Calculated properties

Au3 Cs1 Se2 (P3̄m1, #164) by WC -> calculated minimum direct energy gap 2.353 eV
rhombohedral BaTiO₃ by MGGAC -> calculated minimum direct energy gap 3.260 eV [experimental value: BaTiO3 (P4mm): smallest direct gap 3.05 eV (298 K, optical absorption)]